DFT results

Crystal, Space group, Functional, Remark, Result
YAu2O4, C2/c, r2SCAN, -, hydrostatic pressure coefficient of the energy gap -0.9 meV/GPa; calculated dE_g/d ln V 0.15 eV; calculated slope of the minimum direct gap vs. ln(V/V_0) 0.29 eV; logarithmic derivative of the magnetic moment with respect to volume 0.19; incompressibility K 159 GPa
KNdGeS4, P21, r²SCAN+rVV10, 4f levels left out, hydrostatic pressure coefficient of the energy gap -83.1 meV/GPa; calculated dE_g/d ln V 2.16 eV; calculated slope of the minimum direct gap vs. ln(V/V_0) 0.73 eV; incompressibility K 26.0 GPa
SrCaF4, R-3m, r2SCAN, -, hydrostatic pressure coefficient of the energy gap 67.7 meV/GPa; calculated dE_g/d ln V -5.50 eV; calculated slope of the minimum direct gap vs. ln(V/V_0) -5.58 eV; incompressibility K 81.2 GPa
C16H30CrO4P2, P-1, r²SCAN+rVV10, -, hydrostatic pressure coefficient of the energy gap 5.1 meV/GPa; calculated dE_g/d ln V -0.05 eV; calculated slope of the minimum direct gap vs. ln(V/V_0) -0.05 eV; incompressibility K 10.6 GPa